First-principles data

* InGaZnO4 in a low-density amorphous state at 4.75 g/cm³, Ga atom (bonded to 5 O; 3.88 Å from the defect) at interstitial H (charge -1; as H on metal; nearest metals Ga at 1.5 Å, In at 3.0 Å, Ga at 3.2 Å, Ga at 3.4 Å and Ga at 3.5 Å): LAK on r2SCAN geometries (remark: such values missed their lab check; a learned potential made the glass; usually not the lowest form at this charge) ⁷¹Ga C_Q -18.7 MHz
* the gas-phase reaction GaCl2(NHEt) → GaHCl2 + HN=CHMe: PBE0-D3(BJ) (remark: not checked against measurements) one-step enthalpy of the transition state relative to the reactants at 298 K 156.1 kJ/mol, entropy of activation at 298 K and 1 bar (one step) -15 J/(mol K)
* 2H-WS2 (space group P63/mmc), C substitutional on S, 2H polytype, at the measured lattice, charge 0, C3v symmetry, local vibrational mode: the 2nd highest of 2: r2SCAN harmonic vibrational frequency shift on substituting ¹³C for the defect's ¹²C -23.5 1/cm
* atomic Cl adsorbed on a free sheet of graphene, adsorbate density 0.77 nm^-2: r2SCAN+rVV10 shortest non-bonded adsorbate Cl to surface C distance 2.91 Å
* Ru(0001) surface with a monolayer of hydrogen adsorbed at fcc hollow sites, Ta atom (in C10H31N5Ta, which has no bond to the surface; bonded to 5 N) of reacted Ta(NMe2)5 (turned into C10H31N5Ta (with H from the slab, with no bond to the surface)), 0.99 nm⁻² coverage: r2SCAN on r2SCAN+rVV10 geometries (remark: other products may be lower) net Bader charge of the tantalum atom in the ground state 2.50 e
* bare Mo(110), surface Mo atom (bonded to 10 Mo, and to N of the adsorbate; 0.1 Å above the adsorbate-free surface's top heavy atom; one of 2 alike) beside the adsorbed product of the step N2H4 → NHNH2* + H* (N2H4 dissociates at a bond to H), coverage 0.89 per nm²: r2SCAN on r2SCAN+rVV10 geometries (remark: the product may have lower forms) net Bader charge of the molybdenum atom in the ground state 0.24 e, atoms-in-molecules (AIM) charge on Mo with the core vacancy present and its charge counted -0.21 e, full span of initial-state Mo 3d5/2 XPS shifts within the set of like atoms (highest − lowest) 0.05 eV
* AlB2-type YSi2, structure optimized with r2SCAN: r2SCAN+SOC + Boltzmann transport with a constant relaxation time (remark: the same calculation in r2SCAN missed its lab check on Hall coefficients for a constant mean free path; the lattice has imaginary phonons at 295 K in one or more functionals; the mean Hall coefficient's sign depends on the scattering that is assumed) normal Hall coefficient at 295 K (low field along a, negative for n-type conduction) -0.774 ×10⁻¹⁰ m³/C, ordinary Hall resistivity per unit field ρH/B at 295 K for weak B along c (negative for electron-like conduction) 0.452 ×10⁻¹⁰ m³/C, orientationally averaged weak-field ordinary Hall coefficient at 295 K -0.365 ×10⁻¹⁰ m³/C
* γ-TiAl, structure optimized with r2SCAN: r2SCAN average Fermi velocity 4.65 ×10⁵ m/s